Computed values

Compound, Symmetry, System, Theory, Remark, Result
HfTeHI, "R3m, #160", "freestanding sheet, 1 layer", SCAN, -, hole effective mass m_h* harmonically averaged over directions 0.683 m₀
In2ZrI6, R-3, -, LDA, doubtful, hole effective mass m_h* harmonically averaged over directions 0.520 m₀
MgCd2ZnS4, R3m, -, WC, -, hole effective mass m_h* harmonically averaged over directions 0.431 m₀
ordered MoSe1.5Te0.5, "C2/m, #12", -, r²SCAN+D3(BJ), -, hole effective mass m_h* harmonically averaged over directions 1.131 m₀
Tl2MnSnCl6, "R-3, #148", -, LDA, not the ground state, hole effective mass m_h* harmonically averaged over directions 0.480 m₀; largest local magnetic moment (spin contribution) 4.670 μB
TlGeSbBr6, "P312, #149", -, r²SCAN+SOC, -, hole effective mass m_h* harmonically averaged over directions 0.641 m₀
Rb3K2CuAsP, "R3m, #160", -, HISS, doubtful, hole effective mass m_h* harmonically averaged over directions 1.436 m₀
SbTeCl, P3m1, "sheet, 2 layers", MS2, -, hole effective mass m_h* harmonically averaged over directions 1.057 m₀
LiTaCoGa, "F-43m, #216", -, PBEsol, -, hole effective mass m_h* harmonically averaged over directions 0.466 m₀; G_H 103.3 GPa; polycrystalline Young's modulus (Hill) 257.8 GPa; C11 268.3 GPa; C12 121.6 GPa
Ba6Au3SbAs2, "Immm, #71", -, r²SCAN+D4, doubtful, hole effective mass m_h* harmonically averaged over directions 0.578 m₀
Cu2ZrS3, "P21/m, #11", -, LDA, -, hole effective mass m_h* harmonically averaged over directions 0.938 m₀
Ga4Al2PSb2As3, P1, -, r²SCAN, -, hole effective mass m_h* harmonically averaged over directions 0.210 m₀; mixing enthalpy with respect to R3 Ga4Al2PAs5 and R3 Ga4Al2PSb5 14.41 meV/atom
ordered ZnS0.25Te0.125Se0.625, "Pm, #6", -, PBEsol, -, hole effective mass m_h* harmonically averaged over directions 0.273 m₀; median of the optical transition energies 5.285 eV; mixing enthalpy with respect to R3m Zn4STe3 and R3m Zn4SSe3 7.951 meV/atom
hexagonal SrNiO3, "P63/mmc, #194", -, PBEsol, -, hole effective mass m_h* harmonically averaged over directions 3.223 m₀; max. Γ phonon freq. (computed cell) 668.9 cm-1
ordered HfSn0.5Si0.5O4, "Imm2, #44", -, HSE06, -, hole effective mass m_h* harmonically averaged over directions 1.648 m₀
TlAuI6, "C2/m, #12", -, r²SCAN, -, hole effective mass m_h* harmonically averaged over directions 1.060 m₀
Ca2Ti2SO5, "Fmm2, #42", -, PBEsol, -, hole effective mass m_h* harmonically averaged over directions 2.854 m₀
MgGa2GeN4, "I-42m, #121", -, PBEsol+D3, -, hole effective mass m_h* harmonically averaged over directions 0.502 m₀
Na2ZrCl6, "R-3, #148", "freestanding sheet, 3 layers", r²SCAN+D3(BJ), -, hole effective mass m_h* harmonically averaged over directions 6.880 m₀
BaCaCdAs2, "Cmc21, #36", -, r²SCAN, -, hole effective mass m_h* harmonically averaged over directions 0.269 m₀
AgHg3BiO6, "R-3c, #167", -, SCAN+rVV10, -, hole effective mass m_h* harmonically averaged over directions 1.477 m₀
AgInS2O8, "C2/m, #12", -, HSE06, doubtful, hole effective mass m_h* harmonically averaged over directions 3.813 m₀
Nb2Mo2O11, "R-3m, #166", -, r²SCAN+D3(BJ), doubtful, hole effective mass m_h* harmonically averaged over directions 2.190 m₀
SrGeN2, "I-42d, #122", -, GLLB-SC, -, hole effective mass m_h* harmonically averaged over directions 1.483 m₀
W3Se5Te, Cm, -, rev-vdW-DF2, -, hole effective mass m_h* harmonically averaged over directions 0.983 m₀
Li2TlAsSe2S2, Fmm2, -, r²SCAN, -, hole effective mass m_h* harmonically averaged over directions 0.502 m₀; G_H 13.11 GPa; polycrystalline Young's modulus (Hill) 33.93 GPa; max. Γ phonon freq. (computed cell) 400.8 cm-1; mixing enthalpy with respect to I-42m Li2TlAsS4 and I-42m Li2TlAsSe4 3.199 meV/atom; ν_VRH 0.294
BSi2P, "I-42d, #122", -, r²SCAN, -, hole effective mass m_h* harmonically averaged over directions 0.284 m₀
ordered CaAgTeI0.75Cl0.25, "Cm, #8", -, rev-vdW-DF2, -, hole effective mass m_h* harmonically averaged over directions 0.513 m₀
ordered Si2Se0.25S0.75, "Cm, #8", -, BEEF-vdW, -, hole effective mass m_h* harmonically averaged over directions 0.349 m₀; G_H 20.16 GPa; polycrystalline Young's modulus (Hill) 49.10 GPa; max. Γ phonon freq. (computed cell) 541.1 cm-1; mixing enthalpy with respect to Cmcm Si2Se and Cmcm Si2S -0.015 meV/atom; ν_VRH 0.218
BiInSb2Te6, "Pm, #6", -, MGGAC, -, hole effective mass m_h* harmonically averaged over directions 0.236 m₀
Ag6Ga4Al2Se9S3, "P1, #1", -, r²SCAN, -, hole effective mass m_h* harmonically averaged over directions 0.415 m₀; mixing enthalpy with respect to I-4 Ag3Ga2AlSe6 and I-4 Ag3Ga2AlS6 2.568 meV/atom
ordered Li3As0.5Sb0.5, "P-6m2, #187", -, r²SCAN, -, hole effective mass m_h* harmonically averaged over directions 0.438 m₀